Computed values

We ran r2SCAN+rVV10 on Na2SrCeCl8 (P2/m, no. 10) and found that its m*_h (7° off [101]) is 1.3 m_0 and its m*_h (6° off [10−1]) is 18 m_0.
We ran r2SCAN+rVV10 on LaMgBi2 (P4/nmm, no. 129) and found that its magnitude of C_Q(Mg) is 0.636 MHz and its highest NQR transition frequency for Mg is 0.191 MHz.